| Formula | Case | Functional | Remark | Result |
|---|---|---|---|---|
| reaction Rh(hfac)* → Rh(CF3C(O)CC(CF3)O)* + H* on Rh(111) | hfac: hexafluoroacetylacetonate | RPBE//rev-vdW-DF2 | - | activation barrier from the adsorbed reactant 1.04 eV |
| the gas-phase reaction SiH3Me + H2O → SiH3(OH) + CH4 | - | transition-state theory on r2SCAN-D4//PBE0-D3(BJ) | not checked against measurements; the barrier from the reactants' complex may be much higher | log10 of the rate per molecule in s⁻¹ under 100 Pa of the co-reactant (200 °C) -16.1; log10 of the rate per molecule in s⁻¹ under 100 Pa of the co-reactant (300 °C) -12.8; log10 of the rate per molecule in s⁻¹ under 100 Pa of the co-reactant (400 °C) -10.4 |